Computed values

| formula | symmetry | case | method | remark | result |
|---|---|---|---|---|---|
| rhombohedral K3TaSeTe3 | R3m | Sb replacing Te (Sb_Te), 1 out of 12 | LDA | doubtful: the moment doesn't fit the electron count, so bands are partly filled on this k-mesh | total magnetic moment per cell 0.751 μ_B; largest on-site spin moment 0.422 μ_B |
| A15 Mo3Ge | - | In replacing Ge (In_Ge), 1 out of 8 | r²SCAN | - | energy of substitution 1.18 eV |
| tetragonal Ag2CuSbSe4 | I-42m | Mg replacing Ag (Mg_Ag), 1 out of 8 | PET-MAD-S 1.6 (machine-learned potential) | - | energy of substitution -2.24 eV |
| monoclinic Cu2HgSnSTe3 | Cm | In replacing Hg (In_Hg), 1 out of 4 | HISS | - | DOS near EF (about ±0.4 eV) 0.149 states/eV per atom |
| tetragonal RuCo2AlC | P4/mmm | - | r²SCAN | - | DOS near EF (about ±0.4 eV) 0.413 states/eV per atom; spin polarisation in the vicinity of the Fermi level -14.52 %; largest on-site spin moment 0.900 μ_B |
| CoFe | - | (110) film, t ≈ 8 Å, outermost Fe atoms replaced with Ru | GGA-PBEsol | - | nearest-neighbor distance averaged over all atoms 2.389 Å; thickness t measured between outermost atomic centres 6.269 Å; distance from a substituent to the closest unsubstituted atom of the slab 2.437 Å |
| cubic Mg2ZrRh | F-43m | neutral Rh vacancy defect (Vac_Rh), 32-atom simulation cell | GGA-PBEsol | - | DOS near EF (about ±0.4 eV) 0.781 states/eV per atom |
| (010) orthorhombic K2PtSb2 surface | Cmcm | 14.5 Å thick film | r²SCAN | - | calculated direct gap Eg,dir 0.611 eV |
| (010) monoclinic MgBeSe2 surface | Cm | 9.6 Å thick film | r²SCAN | - | γ_surf 0.45 J/m^2 |
| W5Mo3 | R32 | neutral Mo vacancy, 32-atom cell | r²SCAN+SOC | - | DOS near EF (about ±0.4 eV) 0.506 states/eV per atom |
| hexagonal Ni5Ge3 | P63/mcm | neutral Ni interstitial (Ni_i), 32-atom simulation cell | AM05 | - | DOS near EF (about ±0.4 eV) 0.471 states/eV per atom |
| orthorhombic Cd6SSe5 | Cmmm | neutral Cd vacancy defect (Vac_Cd) (site 2 of 4), 24-atom supercell, referenced to the pure elements | GGA-PBEsol | - | E_form 2.17 eV |
| CdSe | Fm-3m | As substituting for Cd, 1 in 16 | r²SCAN | doubtful | energy of substitution 1.54 eV |
| (101) tetragonal Tl2SeBr6 surface | I4/m | 11.8 Å thick film | GAM | - | calculated direct gap Eg,dir 2.004 eV |
| SrPd4Al8 | C2/m | neutral Al vacancy (10-fold site), 26-atom cell, from the pure elements | r²SCAN+rVV10+SOC | - | E_form 1.96 eV |
| Pb4Se3Te | P4/mmm | Bi substituting for Te, 1 in 4 | r²SCAN | - | energy of substitution 1.68 eV |
| cubic Ra2MgMoO6 | Fm-3m | neutral Mo interstitial (Mo_i), 30-atom supercell, referenced to the pure elements | r²SCAN | - | E_form 7.54 eV |
| triclinic Ga13Si2Al5B5As25 | P1 | small pair separation | GFN1-xTB (tight binding) | doubtful: this method may have relaxed the cell to another structure than the given one | E_int of the pair (< 0 for attraction) -0.178 eV |
| La5RuTe4 | - | (001) film, approximately 10 Å thick, indexed in the unit cell of the ordered structure | TM | - | DOS near EF (about ±0.2 eV) 0.855 states/eV per atom |
| Mg2ScSn3 | - | (100) film, thickness ≈ 9 Å, indexed as {110} in the underlying tetragonal cell, Cd substituted for the outermost Mg | LDA | - | E_vac − EF 4.34 eV |
| cubic ZrNi4Cu | F-43m | Fe replacing Ni (Fe_Ni), 1 out of 16 | r²SCAN | - | DOS near EF (about ±0.4 eV) 0.601 states/eV per atom; spin polarisation in the vicinity of the Fermi level -17.41 %; total magnetic moment per cell 4.987 μ_B; largest on-site spin moment 2.874 μ_B |
| ScHfNi | Pnma | (001) surface, 11.4 Å film | r²SCAN | - | nearest-neighbor distance averaged over all atoms 2.487 Å; extent of the slab's atomic coordinates along the surface normal 10.29 Å; minimum interatomic distance 2.400 Å |
| FeCoNi4S8 | I-4m2 | neutral S vacancy (next to 1 Fe and 3 Ni), 28-atom cell | r²SCAN | doubtful | mean outward relaxation of the nearest neighbours around the defect -0.027 Å; maximum change in position of a host atom 0.146 Å |
| monoclinic InTaOBr4 | C2 | sheet, N = 4 layers | GGA-PBEsol | - | average electron effective mass 0.43 mₑ |